Simulation summary

Task: estimate the DFT-PBEsol result for AlCuTi2 (P4/mmm, No. 123).
Answer: elastic constant C33 173.1 GPa, elastic constant C44 101.5 GPa and Poisson's ratio (Hill average) 0.308

Q: What does DFT-PBE give for RuCuBaAs2 (I-4m2, No. 119)?
A: The elastic constant C33 is 81.70 GPa, the elastic constant C44 is 29.43 GPa, the Poisson's ratio (Hill average) is 0.342, the longitudinal speed of sound in a polycrystal is 3.750 km/s, the transverse speed of sound in a polycrystal is 1.837 km/s and the elastic Debye temperature is 220.2 K.

Q: What does DFT-PBE give for WNb2CN2 (P3m1, No. 156)?
A: The elastic constant C33 is 775.2 GPa, the elastic constant C44 is 227.5 GPa, the Poisson's ratio (Hill average) is 0.226, the longitudinal speed of sound in a polycrystal is 7.720 km/s, the transverse speed of sound in a polycrystal is 4.593 km/s and the elastic Debye temperature is 684.0 K.

Task: estimate the DFT-r2SCAN result for ordered SnS1.25Te0.75 (R3m, No. 160).
Answer: elastic constant C33 66.25 GPa, elastic constant C44 16.85 GPa, highest zone-centre vibration of the computed cell 302.9 cm⁻¹, Poisson's ratio (Hill average) 0.289, longitudinal speed of sound in a polycrystal 3.470 km/s and transverse speed of sound in a polycrystal 1.890 km/s

Q: What does DFT-PBE give for LaAl2Pb2 (P-3m1)?
A: The elastic constant C33 is 63.50 GPa and the elastic constant C44 is 29.07 GPa.

Task: estimate the DFT-PBE result for Nb5TaN6 (P-62m, No. 189).
Answer: elastic constant C33 770.8 GPa, elastic constant C44 217.4 GPa, Poisson's ratio (Hill average) 0.220, longitudinal speed of sound in a polycrystal 8.125 km/s, transverse speed of sound in a polycrystal 4.871 km/s and elastic Debye temperature 722.7 K

Q: What does DFT-PBEsol give for GaSc2LaO6 (R3, No. 146)?
A: The elastic constant C33 is 223.5 GPa, the elastic constant C44 is 66.57 GPa, the highest zone-centre vibration of the computed cell is 664.5 cm⁻¹, the Poisson's ratio (Hill average) is 0.313, the longitudinal speed of sound in a polycrystal is 6.830 km/s and the transverse speed of sound in a polycrystal is 3.565 km/s.

Q: What does DFT-PBE give for ordered Rb0.5K0.5H (R-3m, No. 166)?
A: The elastic constant C33 is 25.09 GPa, the elastic constant C44 is 10.18 GPa, the Poisson's ratio (Hill average) is 0.202, the longitudinal speed of sound in a polycrystal is 3.495 km/s, the transverse speed of sound in a polycrystal is 2.135 km/s and the elastic Debye temperature is 239.9 K.

Task: estimate the DFT-PBE result for ordered Ge1.5Si1.5N4 (R-3m, No. 166).
Answer: elastic constant C33 601.1 GPa, elastic constant C44 176.1 GPa, Poisson's ratio (Hill average) 0.188, Vickers hardness (empirical estimate) 30.34 GPa, longitudinal speed of sound in a polycrystal 9.961 km/s and transverse speed of sound in a polycrystal 6.176 km/s

Q: What does DFT (LDA) give for ZrTiPTe2 (R3m, No. 160)?
A: The elastic constant C33 is 58.44 GPa, the elastic constant C44 is 23.59 GPa and the Poisson's ratio (Hill average) is 0.239.

Experimentally, ScAlO3 (Pnma) has a longitudinal speed of sound of 9.25 km/s (polycrystal, bulk density 4.15 g/cm3). Experimentally, ScAlO3 (perovskite, Pnma) has a transverse speed of sound of 5.72 km/s (isotropic aggregate value).
Task: estimate the DFT-PBE result for ScAlO3 (R3c).
Answer: elastic constant C33 245.7 GPa, elastic constant C44 96.08 GPa, highest zone-centre vibration of the computed cell 679.6 cm⁻¹, Poisson's ratio (Hill average) 0.267, longitudinal speed of sound in a polycrystal 8.833 km/s and transverse speed of sound in a polycrystal 4.982 km/s

Task: estimate the DFT-r2SCAN result for AlGa5As5Sb (P3m1, No. 156).
Answer: elastic constant C33 156.6 GPa, elastic constant C44 35.03 GPa, Poisson's ratio (Hill average) 0.238 and Vickers hardness (empirical estimate) 6.571 GPa

Q: What does DFT-PBEsol give for Cr2WTiC2 (P4mm, No. 99)?
A: The elastic constant C33 is 527.9 GPa, the elastic constant C44 is 140.3 GPa, the Poisson's ratio (Hill average) is 0.256, the longitudinal speed of sound in a polycrystal is 7.438 km/s, the transverse speed of sound in a polycrystal is 4.258 km/s and the elastic Debye temperature is 640.1 K.

Task: estimate the DFT-PBEsol result for GaAlS3 (R3c).
Answer: elastic constant C33 170.9 GPa, elastic constant C44 36.95 GPa, Poisson's ratio (Hill average) 0.303, longitudinal speed of sound in a polycrystal 6.588 km/s, transverse speed of sound in a polycrystal 3.501 km/s and elastic Debye temperature 448.6 K

Q: What does DFT-PBE give for HfZrN2 (P-6m2)?
A: The elastic constant C33 is 530.4 GPa, the elastic constant C44 is 121.2 GPa, the Poisson's ratio (Hill average) is 0.244, the longitudinal speed of sound in a polycrystal is 6.692 km/s, the transverse speed of sound in a polycrystal is 3.892 km/s and the elastic Debye temperature is 562.9 K.

Q: What does DFT-PBEsol give for LaSi2NbO8 (I-4m2, No. 119)?
A: The elastic constant C33 is 434.1 GPa, the elastic constant C44 is 53.17 GPa, the Poisson's ratio (Hill average) is 0.337, the longitudinal speed of sound in a polycrystal is 7.470 km/s, the transverse speed of sound in a polycrystal is 3.700 km/s and the elastic Debye temperature is 543.0 K.

Q: What does DFT-PBEsol give for AlZnScO4 (R3m, No. 160)?
A: The elastic constant C33 is 301.7 GPa, the elastic constant C44 is 62.78 GPa, the Poisson's ratio (Hill average) is 0.331, the longitudinal speed of sound in a polycrystal is 7.929 km/s, the transverse speed of sound in a polycrystal is 3.984 km/s and the elastic Debye temperature is 602.8 K.

Q: What does DFT-PBE give for WTa3N4 (P-6m2, No. 187)?
A: The elastic constant C33 is 731.0 GPa, the elastic constant C44 is 175.6 GPa and the Poisson's ratio (Hill average) is 0.251.

Q: What does DFT-PBE give for AlInS3 (R32, No. 155)?
A: The elastic constant C33 is 135.1 GPa, the elastic constant C44 is 28.22 GPa, the highest zone-centre vibration of the computed cell is 351.6 cm⁻¹, the Poisson's ratio (Hill average) is 0.322, the longitudinal speed of sound in a polycrystal is 5.702 km/s and the transverse speed of sound in a polycrystal is 2.924 km/s.

Q: What does GFN1-xTB (tight binding) give for SnSi7C4Ge4 (P3m1, No. 156)?
A: The elastic constant C33 is 229.1 GPa and the elastic constant C44 is 40.29 GPa.

Task: estimate the DFT-PBE result for TiWO4 (I-4m2, No. 119).
Answer: elastic constant C33 220.8 GPa, elastic constant C44 56.92 GPa, Poisson's ratio (Hill average) 0.276, longitudinal speed of sound in a polycrystal 6.424 km/s, transverse speed of sound in a polycrystal 3.575 km/s and elastic Debye temperature 528.9 K

Task: estimate the PBE+D3(BJ) result for LaYGeI2 (R3m).
Answer: elastic constant C33 34.05 GPa, elastic constant C44 11.55 GPa and Poisson's ratio (Hill average) 0.248

Task: estimate the DFT-PBEsol result for Cd3Hg2Se2Te3 (R3m).
Answer: elastic constant C33 71.45 GPa, elastic constant C44 12.01 GPa and Poisson's ratio (Hill average) 0.360

Q: What does DFT-PBE give for V2CaAs2 (P-3m1, No. 164)?
A: The elastic constant C33 is 145.6 GPa and the elastic constant C44 is 45.29 GPa.